Sc₂TiFeO₆ (Amm2) | DFT-r2SCAN | theoretical density: 2.915 g/cm^3 | average nearest-neighbor distance: 1.875 Å | unit-cell parameter a: 6.188 Å | unit-cell parameter b: 5.867 Å | unit-cell parameter c: 9.089 Å | mean Sc-site bond distance (CN = 3): 2.018 Å
rock salt zinc monosulfide (Fm3̄m) | DFT-PBEsol | polycrystalline longitudinal sound velocity: 5.763 km/s | isotropic aggregate VS: 3.187 km/s | Debye temperature from elastic constants: 421.4 K [experiment: ZnS (cubic, F-43m): Debye temperature 330 K; ZnS (sphalerite, F-43m): longitudinal speed of sound 5.38 km/s, transverse speed of sound 2.56 km/s]